{"formula": "Ga₂In₂P₃As(010) slab", "sg": "Cm", "case": "8.1 Å slab", "xc": "hybrid DFT (HSE06)", "ionization energy [eV]": 5.77}
{"formula": "InSb₃STe₅", "sg": "Cm", "case": "sheet, 3 ML", "xc": "PBEsol+D3", "remark": "doubtful", "ionization energy [eV]": 5.09}